Calculated properties

BaAu2AgZn2 in P-3m1
functional: DFT (r2SCAN)
mean atomic volume: 22.1 Å3/atom

Y3PdAg2 in P4/mmm
functional: DFT (r2SCAN)
mean atomic volume: 23.0 Å3/atom